## Rb2PuTa2O7 [I4/mmm]
r2SCAN+U results
formation energy: -2.98 eV/atom

## SrCu2AlS4 [I-42m, no. 121]
r2SCAN meta-GGA results
electrons per atom (filled shells, Cu 3d): 9.6
band centre from the Fermi level (filled shells, Cu 3d): -2.28 eV
electrons per atom (filled shells, Al 3p): 1.6
electrons per atom (filled shells, S 3p): 5.0
band centre from the Fermi level (filled shells, S 3p): -3.31 eV